DFT results

## short-circuited SrMoO3(001)/wurtzite Al0.67Sc0.33N(0001)/SrMoO3(001) capacitor with SrO-terminated electrodes, 8 cation planes thick, ordered alloy with zigzag chains of the rarer cation, cubic perovskite SrMoO3 strained to fit the film, abrupt single-domain model
TASK on r²SCAN+rVV10 geometries results
remark: not checked against measurements; an electrode reconstructed; sensitive to spin; carriers spilled into the film in r2SCAN+rVV10, so barriers and fields reflect a pinned band edge, not the interface
out-of-plane electric field in the film (negative if it opposes the polarization): -18.8 MV/cm

## short-circuited ZrB2(0001)/Pca2_1-Hf0.5Zr0.5O2(001)/ZrB2(0001) heterostructure with each electrode terminated by its Zr plane, t_FE = 8 cation layers, ordered alloy, ZrB2 (AlB2 type) strained to match the FE, single domain, abrupt electrode/FE interfaces, P = 0 for cubic fluorite
PBEsol on r²SCAN+rVV10 geometries results
remark: not checked against measurements; the film became distorted at an interface
out-of-plane electric field in the film (negative if it opposes the polarization): -2.0 MV/cm

## slab of Pca2_1 ZrO2(111) in contact on both sides with the (111) surface of short-circuited rhodium electrodes, single-domain film of 6 cation layers, sharp interfaces, fcc Rh electrodes strained to the film lattice, P relative to cubic fluorite
LDA on r²SCAN+rVV10 geometries results
remark: not checked against measurements
out-of-plane electric field in the film (negative if it opposes the polarization): 0.7 MV/cm

## CoAl(001)/PbTiO3(001)/CoAl(001) capacitor (P4mm film, Co-terminated electrodes) under short-circuit boundary conditions, abrupt interfaces, CsCl-type CoAl strained to match a single-domain, PbO-terminated film of 17 cation planes
RPBE on r²SCAN+rVV10 geometries results
remark: not checked against measurements; sensitive to spin; carriers spilled into the film in r2SCAN+rVV10, so barriers and fields reflect a pinned band edge, not the interface
out-of-plane electric field in the film (negative if it opposes the polarization): -2.3 MV/cm